Calculated properties

Formula; Space group; System; Theory; Remark; Result
a-SiO2 slab with 4.1 surface OH per nm²; -; "bis(cyclopentadienyl)ruthenium adsorbed on a full inhibitor layer of (dimethylamino)trimethylsilane (bound by SiMe3(NMe2) + H* → SiC3H9* + C2H7N; 2.8 per nm²), in-plane cell area 1.45 nm²"; transition-state theory on rev-vdW-DF2//r2SCAN+rVV10; "not checked against measurements; one patch of a glass that a learned potential made; the slab has a lower form; with estimated vibrations"; 150 °C rate constant for desorption as the intact molecule, as log10(k/s⁻¹) 12.3
BNi2; I4/mcm; orientation-averaged, single crystal, diffuse surface scattering (p = 0); r2SCAN + a Boltzmann size-effect model; "not checked against measurements; its bulk resistivity comes from a calculation that missed its lab check"; "thin-film resistivity at 295 K and 5 nm thickness 16.8 μΩ cm; thin-film resistivity at 295 K and 10 nm thickness 12.6 μΩ cm; thin-film resistivity at 295 K and 20 nm thickness 10.4 μΩ cm; thin-film resistivity at 295 K and 50 nm thickness 9.09 μΩ cm"
(0001) LaF3 surface; -; reaction La* + 3 F* + 2 CH3COOH(g) → La vacancy + LaF(CH3COO)2(g) + 2 HF(g) at a top La atom (originally bonded to 9 F), 1.33 nm² slab cell; r2SCAN+rVV10; this method missed its lab check on which materials etch; ΔE_overall per atom removed 6.00 eV
bixbyite In2O3; Ia-3; Au migration by the interstitial mechanism, path: the lowest for long-range travel, charge +1; r2SCAN; not checked against measurements; "activation energy for migration under hydrostatic strain, volume change -1.5% 1.061 eV; activation energy for migration under hydrostatic strain, volume change +1.5% 0.920 eV; lowest migration barrier over all orientations under -2% biaxial strain in the (001) plane 1.044 eV; lowest migration barrier over all orientations under +2% biaxial strain in the (001) plane 0.849 eV; E_m under [110] uniaxial stress at -1% strain (most favourable orientation) 1.008 eV; E_m under [110] uniaxial stress at +1% strain (most favourable orientation) 0.966 eV"
perovskite CaHfO3; -; (111) film at 0% biaxial strain, space group P21/c, pseudocubic axes a ≤ b ≤ c; LDA; not checked against measurements; "length of lattice vector a 3.916 angstrom; lattice constant b 3.963 angstrom; c 3.963 angstrom; V_cell/Z 61.49 Å³; avg. ∠M–X–M (X = anion linking MX₆ octahedra) 145.3 °; max(abs(α − 90°), abs(β − 90°), abs(γ − 90°)) 0.7 °"
F dopant at the O site of amorphous In-Zn-O with cation ratio In:Zn = 5:1; -; threefold O site in the pristine host, with Zn at 1.90 Å and In at 2.09 and 2.22 Å; DD-PBE0; "a learned potential made the glass; not checked against measurements; one site in one model"; "O vacancy filling energy relative to ½F2 (q = 0 empty, q = +1 filled, E_F at the CBM, negative if exothermic) -6.21 eV; O vacancy filling energy relative to ½F2 (q = +2 empty, q = +1 filled, E_F at the CBM, negative if exothermic) -3.76 eV"
amorphous HfO2 with 6.7 F/nm²; -; reaction Hf* + 4 F* + SiI4(g) → Hf vacancy + HfF3I(g) + SiFI3(g) at a top Hf atom (originally bonded to 5 F and 1 O), 1.19 nm² slab cell; r2SCAN+rVV10; "this method missed its lab check on which materials etch; one patch of a glass that a learned potential made; the surface is metastable, as it has a lower form"; ΔE_overall per atom removed 4.05 eV
bare ruthenium(0001); -; "reaction HfCl4 → HfCl3* + Cl* at a full inhibitor layer of 1,2,4-triazole (bound by triazole → C2H3N3*; 3.8 per nm²), 1.57 nm² supercell, gas pressure 10 Pa"; transition-state theory on r2SCAN+rVV10; "not checked against measurements; an unconfirmed saddle; the inhibitors move aside, over an unknown barrier; the product can fall back, so it assumes a further step that takes 1 s; with estimated vibrations"; "log10 of the net turnover frequency in s⁻¹ at 150 °C, neglecting competing reactions -3.3; log10 of the net turnover frequency in s⁻¹ at 250 °C, neglecting competing reactions -2.6; log10 of the net turnover frequency in s⁻¹ at 350 °C, neglecting competing reactions -2.1"